First-principles data

- Fe2CuSe4 in No. 12: DFT-r2SCAN net magnetic moment μ 0.79 Bohr magnetons per atom
- Mg5ZnSSe5 in R3: DFT (LDA) Debye temperature from elastic constants 248.6 K
- Zn4SSeTe2 in No. 115: SCAN0 calculated smallest valence-to-conduction band gap at the same k-point 2.809 eV
- Pb4ZnS3Se2 in I4mm: DFT-HSE06 calculated Eg 0.93 eV
- GaMn2Nb in No. 225, spins alternating (001) planes: DFT-PBEsol electronic DOS in a window of about ±0.4 eV centered on the Fermi energy 1.377 states/eV per atom, maximum local spin moment 0.000 μ_B, energy relative to the FM-initialized state 108.6 meV per Mn atom
- CuRuF6 in No. 163: SevenNet-0 (machine-learned potential) (remark: without LO-TO splitting) ω_max(Γ) 541 1/cm
- Co2Nb2GeSi in No. 26, at 12 GPa: DFT-r2SCAN lattice parameter a 3.618 Å, lattice constant b 6.954 Å, lattice parameter c 6.161 Å, calculated density 8.666 g/cm3, mean nearest-neighbor separation 2.369 Å, shortest Nb nearest-neighbour distance 2.586 Å
- Co2NiAg in P21/m: DFT-HSE06 (remark: doubtful: the cell isn't fully relaxed) net magnetic moment μ 1.25 Bohr magnetons per atom
- CoIr4Ru3 in No. 38, +1.5% uniaxial strain along [100]: DFT-PBEsol electronic DOS in a window of about ±0.2 eV centered on the Fermi energy 1.075 states/eV per atom, total energy per atom referenced to zero strain 4.256 meV per atom, stress along the uniaxial loading direction (positive for tension) 6.514 GPa
- NiVNb2 in No. 40: DFT-HSE06 volume per atom 14.9 A^3/atom
- Ba3SiCl2 in No. 71: DFT-HSE06 (remark: doubtful: it includes the strain energy of another functional's geometry) formation energy from the elements -1.55 eV/atom
- 15R-zinc sulphide in No. 160, +0.75% shear strain between [1-100] and [11-20]: DFT-PBEsol harmonic mean of the directional hole effective masses 0.435 m0, total energy per atom referenced to zero strain 0.117 meV per atom, σ_shear 0.253 GPa; vs expt.: unstrained ZnS (phase not stated): hole mass = 0.58 m_e (300 K, zincblende and wurtzite not distinguished)
- Tl2AuAgTe8 in No. 2: DFT-PBEsol formation energy from the elements -0.02 eV/atom
- In3PAsSb in No. 6, -1.2% uniaxial strain along [100]: PET-MAD-S 1.6+D3(BJ) (machine-learned potential) total energy per atom referenced to zero strain 0.839 meV per atom, stress along the uniaxial loading direction (positive for tension) -0.777 GPa
- C6Cl2N4S2 in No. 14, at 4 GPa: r²SCAN+D3(BJ)-ATM harmonic mean of the directional hole effective masses 2.551 m0
- Hf2Zr2N3 in R3m: PET-MAD-S 1.6 (machine-learned potential) formation energy from the elements -1.65 eV/atom